Simulation summary

Compound & Symmetry & Functional & Mean distance from Ta to its 12 nearest neighbours [Å] \\
\hline
Ta3VPt12 & Fmm2 & r2SCAN & 2.794 \\
Mg5Zr2Ta2 & Immm & r2SCAN & 3.105 \\